Simulation summary

| crystal | space group | case | functional | result |
|---|---|---|---|---|
| MgRuSn | P4/nmm | - | a learned potential, quasi-harmonic to first order, on a structure that the potential relaxed and DFT didn't | mean linear thermal expansion at 300 K by a learned potential 9.9 10⁻⁶/K; mean linear thermal expansion from 300 to 1000 K by a learned potential 10.4 10⁻⁶/K; mean Grüneisen parameter at 300 K by a learned potential 1.23; thermal pressure coefficient at 300 K by a learned potential 2.45 MPa/K; thermal expansion along a at 300 K by a learned potential 7.6 10⁻⁶/K; thermal expansion along b at 300 K by a learned potential 7.6 10⁻⁶/K |
| hexagonal MgGa2 intermetallic | P-62m, hexagonal | - | PBEsol | logarithmic mean energy of the phonons that couple 10.5 meV; London penetration depth without defects 40 nm; coherence length without defects 687 nm; spread of the superconducting gap over the Fermi surface 29 %; product of λ and the phonons' mean square energy 119 meV² |
| rhombohedral Zr7B10N2 | R-3m, rhombohedral | temperature: 1200 | PET-MAD, by classical dynamics at 300 K | linear thermal expansion at 300 K in dynamics under a universal potential 7.7 10⁻⁶/K |
| Li3H2F | P-3m1 | - | a symmetry test for piezoelectricity | largest harvesting figure e31,f²/ε 0.0 GPa; hydrostatic piezoelectric coefficient 0.0 pC/N; largest piezoelectric shear coefficient 0.0 pC/N; largest coupling of a shear thickness vibration 0.0 % |
| orthorhombic K4S3Cl2 | Pmn2_1, orthorhombic | - | r2SCAN+rVV10 | volume 28 Å³ per atom |
| tetragonal sodium hafnium fluoride (Na2HfF6) | P4_2/mnm, tetragonal | - | r2SCAN | density 4.31 g/cm³; energy above competing phases 13 meV/atom; cohesive energy 5.18 eV/atom |
| AcTeSe | P4/nmm | - | r2SCAN+rVV10, from the optical spectrum | plasma energy of the free electrons 5.16 eV |
| trigonal silver lutetium telluride (AgLuTe2) | P3m1, trigonal | - | r2SCAN | formation energy -1.0 eV per atom |
| monoclinic LaP3O9 | C2/m, monoclinic | - | r2SCAN | magnetic moment 0.0 μB per atom |
| monoclinic Si3O4NF | Cm, monoclinic | - | r2SCAN | bulk modulus 57 GPa |
| trigonal Pb3SnSe3Br2 | P3m1, trigonal | - | r2SCAN+rVV10 | magnetic moment 0.0 μB per atom |
| sulvanite-type Cu3TaS4 | - | - | r2SCAN | magnetic moment 0.0 μB per atom |